| compound | space group | system | method | remark | formation energy [eV per atom] | measured |
|---|---|---|---|---|---|---|
| ferroelectric orthorhombic HfO₂ | - | - | GGA-PBEsol | - | -3.67 | HfO2 (phase not stated): formation enthalpy -3.92 eV/atom (298 K) |
| stannite Cu₂CdSnSe₄ | I4̄2m | - | SevenNet-l3i5 (machine-learned potential) | - | -0.38 | - |
| Ru₂Cl₃Br₃ | Amm2 | - | DFT-LDA | doubtful: it includes the strain energy of another functional's geometry | -0.70 | - |
| Cs₂SnBrI₅ | I4mm | - | GGA-PBE | - | -1.10 | - |
| CdInAlO4 | R3m | - | GGA-PBE | doubtful: it includes the strain energy of another functional's geometry | -1.84 | - |
| InB₇N₈ | P6̄m2 | - | PET-OMat-S (machine-learned potential) | doubtful: it includes the strain energy of another functional's geometry | 0.11 | - |
| Pb2SSe | Pmn21 | - | DFT-LDA | - | -0.67 | - |
| Al₄As₃Sb | Pmm2 | - | GGA-PBE | - | -0.39 | - |
| HgGeNP | P-6m2 | - | DFT-LDA | doubtful: it includes the strain energy of another functional's geometry | 1.02 | - |
| YbGePBr | R3m | - | rev-vdW-DF2 | - | -1.16 | - |
| Heusler LiAg₂Sn | Fm3̄m | - | BLYP | - | -0.19 | - |
| NbO₂ | I4₁/a | - | revTPSS | doubtful: it includes the strain energy of another functional's geometry | -2.52 | NbO2 (I): formation enthalpy -794.96 kJ/mol (single crystal, 298.15 K, oxygen bomb calorimetry) |
| Bi₂TiAlO₆ | P4/mmm | - | WC | doubtful: it includes the strain energy of another functional's geometry | -2.25 | - |
| Ti₃Ta₃Al₂C₄ | P3̄m1 | - | PET-MAD-S 1.6 (machine-learned potential) | - | -0.83 | - |
| TiTaMoSi₆ | P2 | - | DFT-LDA | - | -0.61 | - |
| SnSi₃O₈ | C2 | - | PBE+D3 | doubtful: it includes the strain energy of another functional's geometry | -2.37 | - |
| LiCaAlF₆ | P312 | - | GGA-PBEsol | - | -3.61 | - |
| LiAgTaNbO₆ | R3 | - | GGA-PBE | - | -2.29 | - |
| Ge4Sb2BrI | Cm | - | PET-MAD-S 1.6 (machine-learned potential) | - | 0.06 | - |
| TiP | Fm3̄m | initially in the B1 phase | AM05 | doubtful: it includes the strain energy of another functional's geometry | -1.16 | TiP (hexagonal, P63/mmc): formation enthalpy -283 kJ/mol (298 K) |
| Sr₂Ca₂Sb₂O | Imm2 | - | GGA-PBEsol | - | -1.63 | - |
| Ta₃Nb₂N₅ | Amm2 | - | PET-OMAD-S (machine-learned potential) | - | -1.36 | - |
| ScIn3O6 | R32 | R32 order with 50% unlike pairs | GGA-PBE | - | -2.03 | - |
| Ag₂InGaTe₄ | Ama2 | - | MACE-MPA-0 (machine-learned potential) | - | -0.28 | - |